Simulation summary

1. AlN, titanium substitutional on aluminum (Ti(Al)), minimum-energy configuration at every charge state: DD-r2SCAN (remark: not checked against measurements) lowest eigenvalue of the elastic dipole tensor in charge state +1, with the Fermi level at the VBM (positive for lattice expansion) 1.5 eV, intermediate principal value of the force dipole tensor (elastic dipole, positive for dilation of the crystal) in the +1 charge state, EF at the valence band top 1.5 eV, highest principal component of the elastic dipole tensor, P_max (charge state +1, Fermi level at the valence band maximum, positive for expansion of the host) 7.6 eV
2. monoclinic HfO2 (P21/c), F on O's site next to Ti on Hf's site, in its lowest form at each charge: DD-r2SCAN (remark: the supercell may bias an open shell's anisotropy; not checked against measurements) P_min (q = 0), lowest principal value of the elastic dipole tensor Pij (P > 0 for expansion) -6.1 eV, middle principal value of the elastic dipole tensor Pij at q = 0 (positive = expands the crystal) -2.4 eV, largest eigenvalue of the defect force-dipole tensor at charge 0 (positive when the defect expands the lattice) 0.0 eV
3. 4H-SiC, interstitial hydrogen (H(i)), most stable configuration on the diffusion path: PBEsol (remark: a rival form or path lies close; not checked against measurements) lowest eigenvalue of the elastic dipole tensor in charge state -1, with the Fermi level at the VBM (positive for lattice expansion) 1.8 eV, intermediate principal value of the force dipole tensor (elastic dipole, positive for dilation of the crystal) in the -1 charge state, EF at the valence band top 1.8 eV, highest principal component of the elastic dipole tensor, P_max (charge state -1, Fermi level at the valence band maximum, positive for expansion of the host) 6.9 eV
4. wurtzite ZnO (P63mc), N on O's site, in its lowest form at each charge: HSE06 (remark: not checked against measurements) P_min (q = 0), lowest principal value of the elastic dipole tensor Pij (P > 0 for expansion) -1.3 eV, middle principal value of the elastic dipole tensor Pij at q = 0 (positive = expands the crystal) 2.1 eV, largest eigenvalue of the defect force-dipole tensor at charge 0 (positive when the defect expands the lattice) 2.4 eV
5. alpha-Al2O3, copper-nitrogen pair (Cu(i)–N(O)), minimum-energy configuration at every charge state: DD-r2SCAN (remark: not checked against measurements) P_min (q = 0), lowest principal value of the elastic dipole tensor Pij (P > 0 for expansion) 16.6 eV, middle principal value of the elastic dipole tensor Pij at q = 0 (positive = expands the crystal) 18.6 eV, largest eigenvalue of the defect force-dipole tensor at charge 0 (positive when the defect expands the lattice) 27.0 eV
6. zinc-blende InP (F-43m), N on P's site next to a vacancy of P, in the lowest form on its migration path: r2SCAN (remark: a rival form or path lies close; this method missed its lab check) lowest eigenvalue of the elastic dipole tensor in charge state +1, with the Fermi level at the VBM (positive for lattice expansion) -19.0 eV, intermediate principal value of the force dipole tensor (elastic dipole, positive for dilation of the crystal) in the +1 charge state, EF at the valence band top -13.3 eV, highest principal component of the elastic dipole tensor, P_max (charge state +1, Fermi level at the valence band maximum, positive for expansion of the host) -9.0 eV
7. BN (F-43m), O on N's site next to interstitial H, in its lowest form at each charge: DD-r2SCAN (remark: not checked against measurements) P_min (q = 0), lowest principal value of the elastic dipole tensor Pij (P > 0 for expansion) 8.1 eV, middle principal value of the elastic dipole tensor Pij at q = 0 (positive = expands the crystal) 8.1 eV, largest eigenvalue of the defect force-dipole tensor at charge 0 (positive when the defect expands the lattice) 18.9 eV
8. W, zinc-vacancy complex (V(W)–Zn(W)), most stable configuration on the diffusion path: PBEsol (remark: this method missed its lab check) minimum principal component of the elastic dipole tensor (positive = expansive) -16.5 eV, middle principal value of the elastic dipole tensor Pij (positive = expands the crystal) -13.2 eV, largest eigenvalue of the defect force-dipole tensor (positive when the defect expands the lattice) -13.2 eV
9. A-type La2O3, hafnium substitutional on lanthanum (Hf(La)), minimum-energy configuration at every charge state: DD-r2SCAN (remark: not checked against measurements) lowest eigenvalue of the elastic dipole tensor in charge state -1, with the Fermi level at the VBM (positive for lattice expansion) -5.5 eV, intermediate principal value of the force dipole tensor (elastic dipole, positive for dilation of the crystal) in the -1 charge state, EF at the valence band top 0.3 eV, highest principal component of the elastic dipole tensor, P_max (charge state -1, Fermi level at the valence band maximum, positive for expansion of the host) 1.5 eV
10. diamond cubic Si (Fd-3m), Ge on Si's site next to N on Si's site, in its lowest form at each charge: HSE06 lowest eigenvalue of the elastic dipole tensor in charge state -1, with the Fermi level at the VBM (positive for lattice expansion) -19.3 eV, intermediate principal value of the force dipole tensor (elastic dipole, positive for dilation of the crystal) in the -1 charge state, EF at the valence band top -19.3 eV, highest principal component of the elastic dipole tensor, P_max (charge state -1, Fermi level at the valence band maximum, positive for expansion of the host) 1.7 eV
11. beta-Ga2O3, native gallium interstitial (Ga(i)), minimum-energy configuration at every charge state: DD-r2SCAN (remark: not checked against measurements) lowest eigenvalue of the elastic dipole tensor in charge state +1, with the Fermi level at the VBM (positive for lattice expansion) 20.9 eV, intermediate principal value of the force dipole tensor (elastic dipole, positive for dilation of the crystal) in the +1 charge state, EF at the valence band top 21.8 eV, highest principal component of the elastic dipole tensor, P_max (charge state +1, Fermi level at the valence band maximum, positive for expansion of the host) 25.8 eV
12. HfSiO4 (I41/amd), Ge on Hf's site, in its lowest form at each charge: DD-r2SCAN (remark: not checked against measurements) lowest eigenvalue of the elastic dipole tensor in charge state -2, with the Fermi level at the VBM (positive for lattice expansion) 16.5 eV, intermediate principal value of the force dipole tensor (elastic dipole, positive for dilation of the crystal) in the -2 charge state, EF at the valence band top 16.5 eV, highest principal component of the elastic dipole tensor, P_max (charge state -2, Fermi level at the valence band maximum, positive for expansion of the host) 20.1 eV
13. rutile GeO2 (P42/mnm), vacancy-fluorine pair (V(Ge)–F(O)), minimum-energy configuration at every charge state: HSE06 (remark: not checked against measurements) lowest eigenvalue of the elastic dipole tensor in charge state -3, with the Fermi level at the VBM (positive for lattice expansion) 5.7 eV, intermediate principal value of the force dipole tensor (elastic dipole, positive for dilation of the crystal) in the -3 charge state, EF at the valence band top 13.8 eV, highest principal component of the elastic dipole tensor, P_max (charge state -3, Fermi level at the valence band maximum, positive for expansion of the host) 14.1 eV
14. alpha-Ti (P63/mmc), tin at a substitutional site (Sn(Ti)): PBEsol (remark: this method missed its lab check) minimum principal component of the elastic dipole tensor (positive = expansive) 1.9 eV, middle principal value of the elastic dipole tensor Pij (positive = expands the crystal) 1.9 eV, largest eigenvalue of the defect force-dipole tensor (positive when the defect expands the lattice) 4.4 eV
15. zinc-blende SiGe (F-43m), interstitial C, an ordered alloy, in the lowest form on its migration path: PBEsol (remark: not checked against measurements) P_min (q = 0), lowest principal value of the elastic dipole tensor Pij (P > 0 for expansion) -4.7 eV, middle principal value of the elastic dipole tensor Pij at q = 0 (positive = expands the crystal) 4.5 eV, largest eigenvalue of the defect force-dipole tensor at charge 0 (positive when the defect expands the lattice) 13.5 eV
16. HfZrO4 (Pc), C on O's site next to Si on Hf's site, an ordered alloy, in its lowest form at each charge: HSE06 (remark: not checked against measurements) lowest eigenvalue of the elastic dipole tensor in charge state -2, with the Fermi level at the VBM (positive for lattice expansion) 5.1 eV, intermediate principal value of the force dipole tensor (elastic dipole, positive for dilation of the crystal) in the -2 charge state, EF at the valence band top 11.2 eV, highest principal component of the elastic dipole tensor, P_max (charge state -2, Fermi level at the valence band maximum, positive for expansion of the host) 20.8 eV